HSE predicts that interstitial H near the interface of SiO2 on the polar faces of GaN (3.6 Å into the amorphous SiO2 from interface 2, the N face, (000-1), of GaN against SiO2, bonded to 1 O at charge +1, bonded to 1 Ga at charge -1, Fermi level at the VBM of GaN, against H2 molecules) (remark: one site in one model; includes a wider rearrangement of the stack; not checked against measurements) has a formation energy (charge -1) of 3.42 eV.

RPBE//rev-vdW-DF2 predicts that CH3CH(CH3)N adsorbed on Si-terminated NiSi2(111) (remark: the same calculation in rev-vdW-DF2 missed its lab check) has a formation energy (against CH4(g), NH3(g) and H2(g)) of 3.59 eV.

RPBE//rev-vdW-DF2 predicts that CH₃CH(CH)CH₃ adsorbed on NiAl(110) exposing both Al and Ni atoms (remark: the same calculation in rev-vdW-DF2 missed its lab check) has a formation energy (against CH4(g) and H2(g)) of 4.47 eV.

r²SCAN gives self-trapped holes (a peroxide at charge +2) in amorphous In-Ga-Zn oxide (In:Ga:Zn = 2:1:2) (on atoms within a few Å of an O site at the top of the valence band, originally bonded to Ga at 1.90 Å, Zn at 1.94 Å, Zn at 2.04 Å, In at 2.11 Å, Fermi level at the conduction band minimum, against the perfect film) (remark: a learned potential made the glass; not checked against measurements, and a related check on crystals missed; one site in one model; includes a lasting rearrangement of the glass; the holes would rather be in the valence band) a formation energy (charge +2) of 2.84 eV.

HSE gives O-vacancy defect near the interface of an amorphous HfO₂ film on amorphous InGaZnO₄ (6.4 Å from interface 1 in a-InGaZnO₄, coordinated by 1 Ga, 2 In and 1 Zn, E_F at the a-InGaZnO₄ VBM, chemical potential referenced to O₂ molecules) (remark: one site in one model; the defect moves or rebonds away from this site; not converged with the cell's size; a lower structure may be missing; not checked against measurements) a formation energy (charge +2) of -2.37 eV.

RPBE//rev-vdW-DF2 predicts that Ti(CH3CH(CH3)O)3(NH3) adsorbed on N/Ti-terminated TiN(100) (remark: the same calculation in rev-vdW-DF2 missed its lab check) has a formation energy (against Ti(s), CH4(g), H2O(g), NH3(g) and H2(g)) of 4.85 eV.

optB88-vdW//rev-vdW-DF2 predicts that AlH(N(CH3)3) adsorbed on Pt(111) (remark: the same calculation in rev-vdW-DF2 missed its lab check; a pose with a barely broken bond is lower; some starts fell apart, so it may be short-lived) has a formation energy (against Al(s), CH4(g), NH3(g) and H2(g)) of -0.90 eV.

optB88-vdW//rev-vdW-DF2 predicts that H adatom on Rh(111) precovered with 7.9 H atoms per nm² (lateral cell area: 1.01 nm²) (remark: the same calculation in rev-vdW-DF2 missed its lab check on clean surfaces) has a formation energy (against H2(g)) of -0.39 eV and a change in adsorption energy from the clean surface (positive if weaker) of 0.06 eV.

rev-vdW-DF2 predicts that CH₂N on N-terminated ε-TaN(101̄1) (remark: this method missed its lab check) has a formation energy (against CH4(g), NH3(g) and H2(g)) of -0.33 eV.

optB88-vdW//rev-vdW-DF2 gives SiH3SiH2 adsorbed on Ni-terminated δ-Ni2Si(100) (axes b < a < c) (remark: the same calculation in rev-vdW-DF2 missed its lab check; a bond is so stretched that an adsorbate may be little more than its pieces) a formation energy (against SiH4(g) and H2(g)) of -2.46 eV.

HSE06 (relaxed in HSE06) predicts that chlorine interstitial in low-density a-InGaZnO₄ with a density of 5.24 g cm⁻³ (at a site where it rests at charge -1 as a chloride ion, with Cl bonded to In at 2.43 Å, Fermi level at the conduction band minimum, against ½Cl2) (remark: a learned potential made the glass; not checked against measurements; one site in one model) has a formation energy (charge -1) of -0.91 eV.

RPBE//rev-vdW-DF2 predicts that Ru(CH₂CCH₂) adsorbed on the Ru(0001) surface (remark: the same calculation in rev-vdW-DF2 missed its lab check) has a formation energy (against Ru(s), CH4(g) and H2(g)) of 4.71 eV.

HSE gives interstitial O in amorphous In-Zn oxide (In:Zn = 1:1) (at a site where it rests at charge 0 as a peroxide ion, with O bonded to Zn at 1.96 Å, In at 2.13 Å, and O bonded to Zn at 1.92 Å, In at 2.35 Å, Fermi level at the conduction band minimum, against ½O2) (remark: a learned potential made the glass; not checked against measurements, and a related check on crystals missed; a single hole may be bound too weakly; one site in one model; a lower form of another sort isn't counted) a formation energy (charge -1) of 0.50 eV.

RPBE//rev-vdW-DF2 predicts that NiO(tmeda) adsorbed on Ni(111) (tmeda: tetramethylethylenediamine) (remark: the same calculation in rev-vdW-DF2 missed its lab check) has a formation energy (against Ni(s), CH4(g), NH3(g), H2O(g) and H2(g)) of 7.61 eV.

rev-vdW-DF2 gives MoO(CH3) adsorbed on Mo(110) (remark: this method missed its lab check) a formation energy (against Mo(s), CH4(g), H2O(g) and H2(g)) of -0.52 eV.

HISS gives O interstitial in amorphous In-Zn-O (In:Zn = 5:1) (at a site where it rests at charge 0 as a peroxide ion, with O bonded to Zn at 1.98 Å, Zn at 2.05 Å, In at 2.22 Å, and O bonded to Zn at 2.01 Å, In at 2.42 Å, In at 2.44 Å, Fermi level at the conduction band minimum, against ½O2) (remark: a learned potential made the glass; not checked against measurements, and a related check on crystals missed; one site in one model) a formation energy (charge 0) of 0.48 eV.

HISS predicts that self-localized holes in the peroxide configuration (q = +2) in an amorphous In-Zn-O network with 1 In to every 3 Zn (on atoms within a few Å of an O site at the top of the valence band, originally bonded to Zn at 1.91 Å, Zn at 2.06 Å, Zn at 2.08 Å, In at 2.15 Å, Fermi level at the conduction band minimum, against the perfect film) (remark: a learned potential made the glass; not checked against measurements, and a related check on crystals missed; one site in one model) has a formation energy (charge +2) of 3.86 eV.

optB88-vdW//rev-vdW-DF2 predicts that Ti(CH3CH(CH3)O)3 adsorbed on Si/Ti-terminated Ti5Si3(0001) (remark: the same calculation in rev-vdW-DF2 missed its lab check; the program warned about an electronic state) has a formation energy (against Ti(s), CH4(g), H2O(g) and H2(g)) of -0.88 eV.

HISS gives interstitial Cl in a non-crystalline In-Ga-Zn mixed oxide (In:Ga:Zn = 3:2:1 by moles of metal) (site optimized at q = -1 to chloride, Cl bound to Ga, In and In neighbors at 2.44, 2.55 and 2.69 Å respectively, ε_F at the CBM, Cl chemical potential from ½Cl₂) (remark: a learned potential made the glass; not checked against measurements; one site in one model) a formation energy (charge -1) of -0.79 eV.

RPBE//rev-vdW-DF2 predicts that Nb(N(CH₃)₂)4/NbSi₂(101̄2) (Si-terminated) (remark: the same calculation in rev-vdW-DF2 missed its lab check) has a formation energy (against Nb(s), CH4(g), NH3(g) and H2(g)) of 9.33 eV.

HISS predicts that the N_O defect in amorphous In₂O₃ (O site initially coordinated by four In (2.12, 2.12, 2.18, 2.25 Å), Fermi level at the CBM, chemical potentials from ½N₂ and ½O₂) (remark: a learned potential made the glass; not checked against measurements, and a related check on crystals missed; one site in one model) has a formation energy (charge +1) of 6.04 eV and a formation energy (charge -1) of 3.87 eV.

RPBE//rev-vdW-DF2 gives N-precovered Ir(211) (3.7 N per nm²) with adsorbed IrF (lateral cell area: 1.09 nm²) (remark: the same calculation in rev-vdW-DF2 missed its lab check on clean surfaces) a formation energy (against Ir(s), HF(g) and H2(g)) of 0.16 eV and a change in adsorption energy from the clean surface (positive if weaker) of 0.32 eV.

r²SCAN+rVV10//rev-vdW-DF2 predicts that CoH(tmeda)Cl adsorbed on Co(0001) (tmeda: tetramethylethylenediamine) (remark: the same calculation in rev-vdW-DF2 missed its lab check; some starts fell apart, so it may be short-lived) has a formation energy (against Co(s), CH4(g), NH3(g), HCl(g) and H2(g)) of 2.84 eV.

r²SCAN+rVV10//rev-vdW-DF2 gives CH₂NH₂ adsorbed on IrAl(110) exposing both Al and Ir atoms (remark: the same calculation in rev-vdW-DF2 missed its lab check) a formation energy (against CH4(g), NH3(g) and H2(g)) of 0.37 eV.

r²SCAN+rVV10//rev-vdW-DF2 gives RuCl(CO)₂ on CsCl-type RuSi(110) terminated by both Ru and Si (remark: the same calculation in rev-vdW-DF2 missed its lab check) a formation energy (against Ru(s), CH4(g), H2O(g), HCl(g) and H2(g)) of 2.32 eV.

RPBE//rev-vdW-DF2 gives CH3CH2CH2 adsorbed on Si-terminated tetragonal WSi2(112) (remark: the same calculation in rev-vdW-DF2 missed its lab check) a formation energy (against CH4(g) and H2(g)) of 1.60 eV.

HISS gives oxygen vacancy in 1:1:2 amorphous In-Ga-Zn oxide (In:Ga:Zn cation ratio) (averaged over sites, E_F = CBM, ½O₂ reference) (remark: a learned potential made the glass; not checked against measurements; some of its traps are shallow in r2SCAN, and may ionise in a larger cell) a formation energy (charge 0) of 3.95 eV.

HSE predicts that an interstitial N2 molecule in amorphous In-Ga-Zn oxide (In:Ga:Zn = 3:1:2) (at a site beside a void where it rests at charge 0 as an N2 molecule, with N bonded to In at 2.56 Å, and N bonded to no metal, Fermi level at the conduction band minimum, against N2 gas) (remark: a learned potential made the glass; not checked against measurements; without dispersion; one site in one model) has a formation energy (charge 0) of 1.49 eV.

HSE06 (relaxed in HSE06) predicts that F on O's site in amorphous Ga2O3 (at an O site originally bonded to Ga at 1.83 Å, Ga at 1.91 Å, Ga at 1.92 Å, Fermi level at the conduction band minimum, against ½F2 and ½O2) (remark: a learned potential made the glass; not checked against measurements; one site in one model) has a formation energy (charge +1) of 0.78 eV.

HSE gives the F-for-O substitution in amorphous In-Ga oxide with 2 In to every 1 Ga (at an O site with original bond lengths of 1.85 and 1.87 Å (Ga–O) and 2.30 Å (In–O), E_F at the CBM, relative to ½F₂ and ½O₂) (remark: a learned potential made the glass; not checked against measurements; one site in one model; may include the glass's own relaxation) a formation energy (charge +1) of -1.13 eV and a formation energy (charge -1) of 1.42 eV.

HSE predicts that N occupying the oxygen site in amorphous 3:1:1 In-Ga-Zn oxide (O site with d(O–Zn) = 2.07 Å and d(O–In) = 2.12, 2.16, 2.22 Å in the defect-free cell, ε_F at CBM, μ = ½E(N₂) and ½E(O₂)) (remark: a learned potential made the glass; not checked against measurements, and a related check on crystals missed; a single hole may be bound too weakly; one site in one model) has a formation energy (charge 0) of 5.13 eV.

optB88-vdW//rev-vdW-DF2 predicts that BO adspecies on the Al termination of RuAl(100) (remark: the same calculation in rev-vdW-DF2 missed its lab check) has a formation energy (against BH3(g), H2O(g) and H2(g)) of -1.89 eV.